Calculated properties

K2Sn2Se5S (space group P1) / rev-vdW-DF2 (remark: doubtful: it includes the strain energy of another functional's geometry) / energy of mixing from KSnS3 and KSnSe3 in the P-1 structure 8.868 meV/atom
KSnSe2S (space group P-1) / rev-vdW-DF2 (remark: doubtful: it includes the strain energy of another functional's geometry) / energy of mixing from KSnS3 and KSnSe3 in the P-1 structure 12.27 meV/atom